[hybrid DFT (HSE06)] Al2SiO5 on (0001)-oriented GaN, Ga atom (bonded to 1 H at 1.83 Å and 4 N at 1.96 to 2.02 Å; bonded to the added H; 4.2 Å into the GaN from the interface at the N face (000-1) of GaN) at interstitial H (charge -1; 4.9 Å into the GaN from the interface at the N face (000-1) of GaN) in a stack (remark: one small model of the interface): intrinsic-atomic-orbital (IAO) charge of Ga (ground state) = 0.82 e